Ge4SeS3 (P-1), Nb_Ge, ordered alloy, Wyckoff position 2i, coordinated by 3 S at an average distance of 2.44 Å by DFT-HSE06 -> nearest-neighbour Nb–S distance, charge state -1 2.51 Å, Nb off-site displacement, q = -1 0.81 Å, nearest-neighbour Nb–S distance, charge state -2 2.50 Å, Nb off-site displacement, q = -2 0.85 Å
Zn4SeS3 (P-43m), Nb_Zn, alloy with ordered site occupancies by DFT-HSE06 -> nearest-neighbour Nb–S distance, charge state 0 2.41 Å, Nb off-site displacement, q = 0 0.35 Å